Computed values

trigonal SrYZn$_2$Ga$_2$ (space group No. 164) by HSE06 -> calculated bandgap energy 0.0 eV
monoclinic ordered In$_{0.4}$Ga$_{0.6}$P (space group No. 8), under uniaxial strain of +2.4% in the [010] direction, other dimensions fixed by HSE06 -> calculated bandgap energy 1.8 eV; vs expt.: In0.4Ga0.6P (alloy, F-43m): optical gap 1.85 eV (continuous film 3-3.5 nm thick on GaP(111), made by In ion implantation and annealing, optical absorption edge extrapolation)
monoclinic Ge$_3$As$_2$Sb (space group No. 12) by HSEsol -> calculated bandgap energy 0.5 eV
hexagonal lithium metaaluminate (space group No. 194), under 4 GPa by PBEsol -> calculated bandgap energy 4.1 eV